Computed values

Ba4Ga4SnSe12 (P-421c) (on the r2SCAN+rVV10 structure) was studied in CAM-B3LYP, where its calculated electronic band gap equals 5.0 eV. In experiments on Ba4Ga4SnSe12 (P-421c), the band gap is 2.16 eV (tetragonal).

Within optB86b-vdW, alpha-iron tetraphosphide is found to have a calculated electronic band gap of 0.9 eV. Experiment gives it a band gap of 0.32 eV (monoclinic, 300 K, thermal gap, twice the resistivity activation energy, resistivity vs temperature).